First-principles data

monoclinic intermetallic Ir₄Rh₂NiAl₇ in No. 12 by hybrid DFT (HSE06) => calculated band gap 0.00 eV
triclinic Cu₂CdSnTe₄ (copper cadmium tin telluride) in No. 1 by DFT-PBEsol (remark: doubtful: it relaxed to a cell whose proportions differ from the given one's by over 8%) => formation energy -0.12 eV per atom
trigonal As4 Ga5 In1 P2 in No. 156 by MACE-MPA-0 (machine-learned potential) => bulk modulus 66 GPa
trigonal S5 Se3 Ta2 Ti2 in No. 156, at a pressure of 3 GPa by HSE06+D3(BJ) => calculated band gap 0.00 eV
Zn4Sn3SiP8 in C2 by hybrid DFT (HSE06) => volume 21.8 Å³ per atom
monoclinic intermetallic CoNi₂ in No. 12 by DFT (LDA) (remark: doubtful: it includes the strain energy of another functional's geometry) => formation energy 0.00 eV per atom
orthorhombic LiAg₂Cl₃ (lithium silver chloride) in No. 63 by DFT-PBEsol (remark: doubtful: it relaxed to a cell whose proportions differ from the given one's by over 8%) => Poisson's ratio (Hill average) 0.421, longitudinal speed of sound in a polycrystal 3.506 km/s, transverse speed of sound in a polycrystal 1.296 km/s, elastic Debye temperature 163.4 K
rhombohedral Ba4 O12 Ru1 Sn2 Zr1 in No. 166 by DFT (r2SCAN) => magnetic moment 0.10 μB per atom
rhombohedral V₂TiZr₂N₅ (vanadium titanium zirconium nitride) in No. 160, -0.75% uniaxial strain parallel to [0001] by DFT (r2SCAN) => density of states within about 0.2 eV of the Fermi level 0.505 states/eV per atom, energy relative to the unstrained cell 0.556 meV/atom, uniaxial stress, positive in tension -2.358 GPa
tetragonal intermetallic Cr₂Rh₃ in No. 139, shear strain of +2.25% between the [110] and [001] directions by TPSS => density of states within about 0.2 eV of the Fermi level 0.982 states/eV per atom
tetragonal CoCuO₄ (cobalt copper oxide) in No. 109, at a pressure of 4 GPa by HSE03 => calculated band gap 0.00 eV
layered perovskite strontium orthotitanate, +1% equibiaxial strain in (001) by rigid-ion Morse (force field) => energy relative to the unstrained cell 1.594 meV/atom, mean in-plane stress, positive in tension 1.802 GPa